Simulation summary

## wurtzite AlN (space group P6_3mc), B-S pair (B_Al–S_N), charge 0, spin 1/2, about Cs symmetry, nucleus: Al with 4 N at 1.86 to 1.90 Å, 4.81 Å from the atom with the most spin, mean of 2 alike
DD-PBE0 on HSE06 geometries results
remark: this charge is never the stable one
²⁷Al C_Q: 2.28 MHz
atomic spin population (Voronoi partitioning): 0.005 electrons

## alpha-Al2O3 (space group R-3c), C-Hf pair (C_Al–Hf_Al), charge +1, spin 1/2, about C3 symmetry, nucleus: Al with 6 O at 1.84 to 1.96 Å, 2.95 Å from the atom with the most spin, mean of 3 alike
r²SCAN on HSE06 geometries results
remark: this charge is never the stable one
²⁷Al C_Q: 5.23 MHz
atomic spin population (Voronoi partitioning): 0.003 electrons